[RPBE//rev-vdW-DF2] oxygen transfer from adsorbed HCO to the Si-terminated HfSi(210) surface (b < c < a setting) to form adsorbed CH (remark: not checked against measurements): reaction energy at infinite separation of the adsorbed species = -1.41 eV
[r²SCAN+rVV10//rev-vdW-DF2] Al(C2H5)–Br bond-breaking step Al(C2H5)Br* → Al(C2H5)* + Br* on Al-terminated D023-ZrAl3(110) (remark: this method puts whole depositions too far uphill): reaction energy at infinite separation of the adsorbed species = -0.16 eV
[r²SCAN+rVV10] glassy InGaZnO4, reaction In-O + H2 → In-H + H-O of one molecule with one In-O bond, on average for 3 bonds taken as representative (remark: this method missed its lab check on reaction energies; a learned potential made the glass; the search is unsure in glasses with a metal; reducing the cations instead may be far more favourable): reaction energy ΔE referenced to the isolated molecule and the bare glass, negative if favorable = 1.18 eV
[optB88-vdW//rev-vdW-DF2] decomposition of Si3H8* to SiH3SiH2* + SiH3* on Cp-covered Ni/Si-terminated NiSi(111) at 1.9 Cp/nm², supercell area of 1.54 nm² (remark: not checked against measurements): reaction energy at infinite separation of the adsorbed species = -1.54 eV
[r²SCAN+rVV10] OH-terminated anatase TiO2(001) with 4.7 terminal OH groups per nm², reaction O-H* + O-Ti(OEt)3* → (O)2Ti(OEt)2* + EtOH (later ligand exchange; following O-H* + Ti(OEt)4 → O-Ti(OEt)3* + EtOH; the grafted Ti is bonded to one O and one OH of the surface), 1.28 nm² supercell (remark: not checked against measurements): ΔE_rxn (separated products) = 1.09 eV, energy of reaction to the separated products, best of the sites examined = 1.04 eV, reaction energy to the adsorbed products, before desorption = 0.42 eV, E_des of the gaseous product = 0.67 eV
[rev-vdW-DF2 on r²SCAN+rVV10 geometries] amorphous carbon hydrogenated to 36 at.% H (model composition C96H54), reaction C=C + NH3 → C(NH2)-CH of one molecule with one C=C bond, at one 1.34 Å bond picked as typical, with the attacked C bonded to 1 H and 2 C, and the double bond's other C to 3 C at angles of 117° and 126° to the bond (remark: the same calculation in r2SCAN+rVV10 missed its lab check on reaction energies; the glass is a bond-switching model): reaction energy ΔE referenced to the isolated molecule and the bare glass, negative if favorable = 1.42 eV
[HSE06-D3(BJ)//r²SCAN+rVV10 with a ωB97M-V cluster correction] otherwise H-terminated Ge(110), reaction Cl* + H* → HCl(g) (recombinative desorption) at two top atoms that face each other across a trough (Ge-Cl and Sn-H), 1.36 nm² supercell (remark: not checked against measurements): ΔE_rxn (separated products) = 2.53 eV
[rev-vdW-DF2] the reaction Sc(MeCp)* → Sc(cyclo[C(CH2)CHCHCHCH])* + H* on Sc/Si-terminated ScSi(010) (axes c < a < b) (remark: this method puts whole depositions too far uphill): reaction energy at infinite separation of the adsorbed species = -0.34 eV
[PBE0-D3(BJ) on r²SCAN+rVV10 geometries] BSG oxide with a 4:15 B-to-Si atomic ratio (simulation cell Si30B8O72), reaction B-O + HCl → B-Cl + H-O of one molecule with one B-O bond, minimum over the sampled bonds of this type (remark: the same calculation in r2SCAN+rVV10 missed its lab check on reaction energies; the glass is a bond-switching model): reaction energy ΔE referenced to the isolated molecule and the bare glass, negative if favorable = -0.43 eV
[r²SCAN on r²SCAN+rVV10 geometries] amorphous Hf2Si2O5N2, reaction Hf-N + H2 → Hf-H + H-N of one molecule with one Hf-N bond, mean over 3 typical bonds (remark: the same calculation in r2SCAN+rVV10 missed its lab check on reaction energies; a learned potential made the glass; the search is unsure in glasses with a metal; at some sites the attacked bond doesn't fully break; the product is barely a minimum; at some sites the search may have missed a lower form; at some sites it includes a lasting rearrangement of the glass): reaction energy ΔE referenced to the isolated molecule and the bare glass, negative if favorable = 1.81 eV
[rev-vdW-DF2] the reaction TiBr2* + H* → TiBr* + HBr* on Si/Ti-terminated C54-TiSi2(131) (axes a < b < c) (remark: this method puts whole depositions too far uphill): reaction energy at infinite separation of the adsorbed species = 2.42 eV
[rev-vdW-DF2] reaction AlH3* + NiCl2* → AlH3Cl* + NiCl* on the Al-terminated NiAl(100) surface (remark: this method puts whole depositions too far uphill): reaction energy at infinite separation of the adsorbed species = 0.01 eV